Computed values

cubic Gd<sub>3</sub>Ru<sub>4</sub>Ge<sub>13</sub> in Pm-3n by r²SCAN → volume 18.4 Å³/atom
triclinic Li<sub>3</sub>Sb<sub>11</sub>S<sub>18</sub> in P1 by r2SCAN+rVV10 → volume 23.9 Å³/atom
tetragonal AgAu<sub>5</sub>Ga in P4/mmm by r²SCAN → volume 18.0 Å³/atom
LiAgSn2Cl6 in R3 by r2SCAN+rVV10 → volume 26.0 Å³/atom